Simulation summary

compound  case  functional  remark  result
Zr at the Σ11 (113)[1-10] symmetric tilt grain boundary in fcc Cu  one solute atom per 0.85 nm²  r²SCAN  not checked against measurements  surface segregation energy from a substitutional site in bulk Cu, solute at its most stable site on either fracture surface (negative if bound) -0.55 eV
interfacial In in the Cu(111)/N-TiN(111) coincidence interface (N-terminated TiN)  one solute atom per 0.66 nm², matched at 4:3 surface cells, rotated by 30°, TiN strained by -2.4% and -2.4%  r²SCAN  not checked against measurements; an idealized interface, with no sites tried inside the TiN  free-surface segregation energy of a solute from a substitutional site in bulk Cu to the TiN fracture surface (negative if bound) -1.89 eV